Crystal & Symmetry & Case & Functional & Remark & Result \\
\hline
a-Si$_2$N$_2$O terminated by NH$_2$ (1.7 nm⁻²), OH (3.4 nm⁻²) and NH (3.4 nm⁻²) & - & F atom (bonded to Hf; one of 2 alike) of intact adsorbed HfF4, adsorption density 0.85 nm⁻² & r2SCAN on r2SCAN+rVV10 geometries & one small patch, and a learned potential made the glass; the surface is metastable, as it has a lower form & Bader charge of F (ground state) -0.69 e; Bader charge of F (with the core hole, counting its charge) 0.05 e; adsorbate's gain of Bader electrons with the core hole (which overstates the charge transfer) 0.13 \\
GaP (gallium(III) phosphide) & - & silicon–oxygen defect pair (Si$_{Ga}$–O$_{P}$), charge +1, spin 1/2, about Cs symmetry, nucleus: Ga with 4 P at 2.36 to 2.37 Å, 3.78 Å from the atom with the most spin, mean of 2 alike & HSE & this charge is never the stable one & net spin on the atom (in its Voronoi cell) 0.016 electrons; net s spin on the atom (in its PAW sphere) 0.005 electrons; net p spin on the atom (in its PAW sphere) 0.007 electrons; net d spin on the atom (in its PAW sphere) 0.003 electrons \\
Ru2Al3 & I4/mmm & antisite disorder, long-range order parameter 0.90, where 1 is ordered and 0 random, begun with parallel moments & GGA-PBEsol & relaxed without spin & density 6.91 g/cm³; volume change from the perfect crystal with as many sites (uncertain by 0.5 points or more) 1.0 % \\
Ti5Si3 & P63/mcm & In migration by the vacancy mechanism, on Ti's site, paired with a vacancy of Ti, rich limits set by the pure elements or spontaneous vacancies, ignoring other compounds & PBEsol on r2SCAN geometries & the same calculation in r2SCAN missed its lab check; an upper bound; diffusion in real samples may be far faster & activation energy of diffusion with equilibrium vacancies (Ti-rich) 5.41 eV; activation energy of diffusion with equilibrium vacancies (Si-rich) 4.07 eV \\
Rh atom inserted into amorphous GeS$_2$ & - & q = -1, average of the lowest-energy sites of the cells & r²SCAN & this method missed its lab check; a learned potential made the glass; the guest binds to a flaw of the glass in some cells & distance from Rh to its nearest atom 2.33 Å \\
bare (110)-oriented tantalum surface & - & Cl atom (in Cl4Ta; bonded to Ta, and to Ta of the surface; one of 2 alike) of the adsorbed product of the step TaCl5 → TaCl4* + Cl*, adsorption density 0.81 nm⁻² & RPBE ΔSCF on r2SCAN+rVV10 geometries & not checked against measurements; the product may have lower forms & core-level Cl 2p3/2 binding-energy shift (relative to Cl bonded to Ta in gaseous TaCl5, a mean over 5 such atoms, after adding the adsorbate-free surface's work function) -1.97 eV \\
a single Mg adatom at a close-packed step of Ir(100) & - & - & GGA-PBEsol & the same calculation in r2SCAN+rVV10 missed its lab check on metal adatoms & adsorption energy at the step's foot, from the free atom (negative if bound) -3.975 eV \\
reactant-complex minimum on the gas-phase potential energy surface for the protolysis ZrCl$_4$ + HN(CH$_3$)$_2$ → Zr(N(CH$_3$)$_2$)Cl$_3$ + HCl & - & S = 0 & r2SCAN-D4//ωB97X-D3(BJ) & not checked against measurements & enthalpy at 298 K relative to the separated reactants -100.7 kJ/mol \\
hexagonal lanthana & - & carbon-on-oxygen substitution (C$_{O}$), total magnetization (μB): 0 for q = +6, 1 for q = +5, metastable minimum for q = +5 & r²SCAN & it has rearranged away from the named sites; one charge is never the lowest (negative U); an unsure charge correction; such values missed their lab check & relaxation energy (charge +6, from the geometry of charge +5) 0.98 eV; relaxation energy (charge +5, from the geometry of charge +6) 1.08 eV \\
Ga-Zn-O in the amorphous phase (Ga:Zn at. ratio 1:5) & - & O atom (bonded to 4 Zn; 3.17 Å from the defect) at an O vacancy (charge 0; the missing O was bonded to 1 Ga and 3 Zn; nearest metals Zn at 1.4 Å, Zn at 1.8 Å, Zn at 1.9 Å, Ga at 3.0 Å and Zn at 3.4 Å) & LAK on r2SCAN geometries & such values missed their lab check; a learned potential made the glass; includes a lasting rearrangement of the glass & quadrupole coupling C_Q of ¹⁷O -1.48 MHz \\
one Cr atom on defective free-standing monolayer 1H-MoS$_2$ (a single V_S in the upper face) under 6% biaxial tension & - & - & rev-vdW-DF2 on r2SCAN+rVV10 geometries & the same calculation in r2SCAN+rVV10 missed its lab check & binding energy (at its deepest site, against the free atom, positive if bound) 3.50 eV; energy relative to the free atom (at the transition state for passing through) -2.83 eV; energy relative to an adatom on the pristine sheet (at its deepest site) -1.43 eV; energy relative to an adatom on the pristine sheet (at the transition state for passing through) -0.77 eV \\
initially bare anatase TiO2(001), after adsorbing 5.5 HCl per nm² & - & 1.28 nm² cell & r2SCAN+rVV10 & a rebuilt layer, which a real surface needn't reach; from a provisional projection; the starting surface has a lower form & mean ICOHP of the intact back bonds to Ti before the modification (lifted surface O bonded to 2 H of the added atoms) -7.91 eV; mean ICOHP of the intact back bonds to Ti after the modification (lifted surface O bonded to 2 H of the added atoms) -2.93 eV \\
β-silicon nitride & - & phosphorus–hafnium defect pair (P$_{Si}$–Hf$_{Si}$), charge -3, atom: N with 2 Si at 1.72 to 1.77 Å, 1 P at 1.83 Å and 1 Hf at 2.37 Å, 1.8 Å from the defect & r²SCAN & - & Bader charge of N (ground state) -2.21 e; change in the Bader charge of N (from the perfect crystal) 0.10 e \\
TiSi$_2$ (titanium disilicide) & #63 & dissolved Ni, rich limits from the elemental reference phases or the onset of spontaneous vacancy formation, neglecting secondary compound phases & RPBE on r2SCAN geometries & the same calculation in r2SCAN missed its lab check & equilibrium activation energy of diffusion by Ti vacancies, from its most stable site (Ti-rich) 9.19 eV; equilibrium activation energy of diffusion by Si vacancies, from its most stable site (Ti-rich) 1.47 eV; equilibrium activation energy of diffusion by Ti vacancies, from its most stable site (Si-rich) 5.74 eV; equilibrium activation energy of diffusion by Si vacancies, from its most stable site (Si-rich) 2.16 eV \\
fluorinated w-ZnO(10$\bar{1}$0), 11.9 F nm⁻² & - & surface O atom (bonded to 2 Zn, and to Si of the adsorbate; 1.5 Å below the adsorbate-free surface's top heavy atom) beside reacted SiHCl3 (split into Cl2HSi (on O) and Cl (on Zn)), adsorption density 0.75 nm⁻² & HSE06 ΔSCF on r2SCAN+rVV10 geometries & its lab check passed, but had no case like this; the surface is metastable, as it has a lower form; other products may be lower & core-level O 1s binding energy (from the vacuum level of the adsorbate-free surface, calibrated to one measured line) 538.86 eV; core-level O 1s binding-energy shift (relative to the substrate's own line) 1.61 eV \\
bare (111)-oriented rhodium surface & - & surface Rh atom (bonded to 9 Rh, and to Cl of the adsorbate; 0.2 Å above the adsorbate-free surface's top heavy atom; one of 3 alike) beside intact adsorbed InCl3, adsorption density 1.01 nm⁻² & r2SCAN on r2SCAN+rVV10 geometries & at best metastable, as a reacted form is lower & Bader charge of Rh (ground state) 0.10 e; Bader charge of Rh (with the core hole, counting its charge) -0.03 e \\
gas-phase protolysis Si(CH3)4 + CH3C(O)OH → Si(CH3)3(OC(CH3)(O)) + CH4 & - & - & transition-state theory with Eckart tunneling on PW6B95-D3(BJ)//ωB97X-D3(BJ) & the same calculation in ωB97M-V missed its lab check on rates & log10 of the rate constant in cm³ molecule⁻¹ s⁻¹ (100 °C, high-pressure limit) -37.8; log10 of the rate constant in cm³ molecule⁻¹ s⁻¹ (200 °C, high-pressure limit) -33.0; log10 of the rate constant in cm³ molecule⁻¹ s⁻¹ (300 °C, high-pressure limit) -29.9; log10 of the rate constant in cm³ molecule⁻¹ s⁻¹ (400 °C, high-pressure limit) -27.6 \\
regular silicon–oxygen bond near the interface of monoclinic HfO$_2$(001) on amorphous SiO$_2$ & - & 0.6 Å into the amorphous SiO2 from interface 1, total charge 0, reaction: Si-O + a free H atom → Si• + H-O & HISS & one path at one site in one model; the bonds that change differ from those named; not checked against measurements & energy of the initial state relative to the neutral site alone and a free H atom 0.02 eV; energy of the final state relative to the neutral site alone and a free H atom 0.24 eV \\
Si0.5Ge0.5(100)-(2×1), with one Cl on each dimer atom & - & surface Cl atom (bonded to Zn of the adsorbate; 0.8 Å below the adsorbate-free surface's top heavy atom) beside reacted ZnEt2 (split into C2H5ClZn (with Cl from the slab, on Cl) and C2H5 (on Ge)), coverage 0.82 per nm² & r2SCAN on r2SCAN+rVV10 geometries & one random arrangement of the alloy; other products may be lower & Bader charge of Cl (ground state) -0.65 e; Bader charge of Cl (with the core hole, counting its charge) 0.00 e \\
Si(100)-(2×1), with one H on each dimer atom, after adding 5.1 HF per nm² & - & one impact of a neutral 25 eV Ar atom, incidence: normal, impact parameters: 1.55 Å (F, 0.4 Å above origin) and 1.44 Å (Si, 0.5 Å below origin), slab temperature: 0 K, depth origin: topmost host atom, positive downward & r2SCAN molecular dynamics & one trajectory, not a mean & depth of the projectile (at 1.2 fs) -3.22 Å; depth of the projectile (at 7.1 fs) -2.58 Å; depth of the projectile (at 13 fs) -1.93 Å; depth of the projectile (at 19 fs) -1.30 Å; depth of the projectile (at 21.5 fs) -1.06 Å; depth of the projectile (at 25.4 fs) -0.70 Å \\
wurtzite AlN with Ga on 4.17% of the cation sites and Gd on 4.17% of the cation sites & - & stress-free, one quasi-random Al44Ga2Gd2N48 cell, single domain & r2SCAN+rVV10 & this method missed its lab check & piezoelectric constant d33 5.6 pm/V; piezoelectric constant d31 -2.4 pm/V; piezoelectric constant d15 -3.2 pm/V; piezoelectric constant d33,f of a clamped film (along c) 4.15 pm/V \\
breakdown of SiH$_3$CH$_3$ already adsorbed on Co/Si-terminated CoSi$_2$(110) into CH$_3$* and SiH$_3$* & - & - & optB88-vdW//rev-vdW-DF2 & the same calculation in rev-vdW-DF2 missed its lab check; it probably has a faster way to split; only an estimate, as no saddle converged & activation barrier from the adsorbed reactant 0.71 eV; energy of the transition state relative to the gas-phase reactant 0.35 eV \\
In-Ga-O in the amorphous phase (In:Ga at. ratio 3:1) & - & O atom (bonded to 2 In and 1 Ga; 2.59 Å from the defect) at an O vacancy holding one H (charge +1; as H on metal; the missing O was bonded to 3 In and 1 Ga; nearest metals In at 2.0 Å, In at 2.4 Å, Ga at 2.5 Å, In at 2.6 Å and In at 2.8 Å) & HSE06 on r2SCAN geometries & such values missed their lab check; a learned potential made the glass; includes a lasting rearrangement of the glass & quadrupole coupling C_Q of ¹⁷O 5.39 MHz \\
AlSb & F-43m & Fe on Al's site, charge -1, 4 unpaired electrons, no free-carrier scattering, 1e20 defects/cm³ & r2SCAN + T-matrix and Boltzmann transport & this method missed its lab check on dopants that give free carriers; leaves out scattering by the defect's spin or reorientation & lattice thermal conductivity at 300 K (with only the defect's mass change) 54.4 W/(m K) \\